First-principles data

Task: estimate the r2SCAN result for YAg₃Al₂ intermetallic (space group Cmcm).
Answer: nearest neighbours (Ag–Al) 2.57 Å and nearest neighbours (Y–Ag) 3.07 Å

Q: What does r2SCAN+U give for Li₄Fe₃SbP₄O₁₆ (space group P1)?
A: The nearest neighbours (P–O) is 1.51 Å, the nearest neighbours (Fe–O) is 1.95 Å, the nearest neighbours (Li–O) is 1.97 Å and the nearest neighbours (Sb–O) is 2.05 Å.

Q: What does r2SCAN give for the cesium platinum oxide Cs₃PtO₄ (space group I4/mmm)?
A: The nearest neighbours (Pt–O) is 1.89 Å and the nearest neighbours (Cs–O) is 2.96 Å.

Task: estimate the r2SCAN result for Fe₃IrPt₆ intermetallic (space group P2₁/m).
Answer: nearest neighbours (Fe–Pt) 2.67 Å, nearest neighbours (Ir–Ir) 2.70 Å and nearest neighbours (Pt–Pt) 2.71 Å

Q: What does r2SCAN give for Na₂RbGeF₈ (space group P2/m)?
A: The nearest neighbours (Ge–F) is 1.80 Å, the nearest neighbours (F–F) is 1.94 Å, the nearest neighbours (Na–F) is 2.26 Å and the nearest neighbours (Rb–F) is 2.79 Å.

Task: estimate the r2SCAN result for BaSr2Zn (space group P4mm).
Answer: nearest neighbours (Sr–Zn) 3.39 Å, nearest neighbours (Ba–Zn) 3.52 Å and nearest neighbours (Sr–Sr) 4.09 Å

Task: estimate the r2SCAN+rVV10 result for RePOCl₈ (space group Pnma).
Answer: nearest neighbours (P–O) 1.49 Å, nearest neighbours (P–Cl) 1.96 Å, nearest neighbours (Re–O) 2.12 Å and nearest neighbours (Re–Cl) 2.22 Å

Q: What does r2SCAN+rVV10 give for Sn₂La₆SbSe₃ (space group C2/m)?
A: The nearest neighbours (La–Se) is 3.14 Å, the nearest neighbours (La–Sn) is 3.17 Å and the nearest neighbours (La–Sb) is 3.20 Å.

Task: estimate the r2SCAN+rVV10 result for C₆H₁₄Bi₂I₈N₂O₄S₂ (space group P2₁).
Answer: nearest neighbours (Bi–I) 2.90 Å

Q: What does r2SCAN give for the barium lanthanum titanium oxide Ba₃LaTi₂O₉ (space group P-3m1)?
A: The nearest neighbours (Ti–O) is 1.87 Å, the nearest neighbours (La–O) is 2.35 Å and the nearest neighbours (Ba–O) is 2.79 Å.

Task: estimate the r2SCAN+rVV10 result for C₄H₁₆N₂O₈S₂Zn (space group C2/m).
Answer: nearest neighbours (N–H) 1.02 Å, nearest neighbours (H–C) 1.09 Å, nearest neighbours (O–S) 1.46 Å and nearest neighbours (Zn–O) 1.96 Å

Q: What does r2SCAN+rVV10 give for LaRbGeSe₄ (space group P2₁)?
A: The nearest neighbours (Ge–Se) is 2.33 Å, the nearest neighbours (La–Se) is 3.05 Å and the nearest neighbours (Rb–Se) is 3.44 Å.

Q: What does r2SCAN give for Ca₃AuIn₃Sn₂ intermetallic (space group P-62m)?
A: The nearest neighbours (Au–In) is 2.94 Å, the nearest neighbours (In–Sn) is 2.98 Å and the nearest neighbours (Ca–Au) is 3.11 Å.

Q: What does r2SCAN+rVV10 give for C₁₆H₂₀N₄O₄ (space group P-1)?
A: The nearest neighbours (H–O) is 0.98 Å, the nearest neighbours (H–N) is 1.04 Å, the nearest neighbours (C–H) is 1.08 Å, the nearest neighbours (C–O) is 1.24 Å, the nearest neighbours (C–C) is 1.34 Å and the nearest neighbours (C–N) is 1.34 Å.

Q: What does r2SCAN give for YAu₆Al intermetallic (space group C2/m)?
A: The nearest neighbours (Au–Al) is 2.59 Å and the nearest neighbours (Y–Au) is 2.88 Å.

Task: estimate the r2SCAN result for Au6In2Ga (space group P-3m1).
Answer: nearest neighbours (Au–Ga) 2.59 Å and nearest neighbours (Au–In) 2.84 Å

Task: estimate the r2SCAN+rVV10 result for silver cyanide (space group R3m).
Answer: nearest neighbours (C–N) 1.16 Å and nearest neighbours (Ag–C) 2.02 Å

Q: What does r2SCAN give for CrLi₄Po₃O₁₂ (space group P2)?
A: The nearest neighbours (Cr–O) is 1.86 Å, the nearest neighbours (Li–O) is 1.90 Å and the nearest neighbours (Po–O) is 2.04 Å.

Task: estimate the r2SCAN+rVV10 result for Ba3SrI8 (space group I4/mmm).
Answer: nearest neighbours (Sr–I) 3.49 Å and nearest neighbours (Ba–I) 3.56 Å

Task: estimate the r2SCAN+rVV10 result for VSeI (space group I-4m2).
Answer: nearest neighbours (V–Se) 2.41 Å and nearest neighbours (V–I) 2.85 Å

Q: What does r2SCAN give for Na₃SbO₉P₂ (space group P2₁2₁2₁)?
A: The nearest neighbours (P–O) is 1.49 Å, the nearest neighbours (Sb–O) is 1.94 Å and the nearest neighbours (Na–O) is 2.18 Å.

Q: What does r2SCAN give for Ba3Ca2Au4Zn2 (space group P-3m1)?
A: The nearest neighbours (Au–Zn) is 2.73 Å, the nearest neighbours (Ca–Au) is 2.91 Å, the nearest neighbours (Ba–Au) is 3.46 Å and the nearest neighbours (Ba–Zn) is 3.48 Å.

Task: estimate the r2SCAN result for AgInSn intermetallic (space group P1).
Answer: nearest neighbours (Ag–Ag) 2.81 Å, nearest neighbours (Ag–In) 2.82 Å and nearest neighbours (Ag–Sn) 2.86 Å

Q: What does r2SCAN give for the sodium gadolinium palladium oxide NaGdPdO₃ (space group C2/m)?
A: The nearest neighbours (Pd–O) is 1.96 Å, the nearest neighbours (Gd–O) is 2.24 Å and the nearest neighbours (Na–O) is 2.34 Å.